DFT results

bare surface of amorphous InGaZnO4, reaction N2H4 → NHNH2* + H* (dissociative adsorption), in-plane supercell area of 1.16 nm² | r2SCAN+rVV10 (remark: one patch of a glass that a learned potential made) | Δμ⊥ of the cell (outward), products adsorbed relative to the surface before the step: 0.80 e Å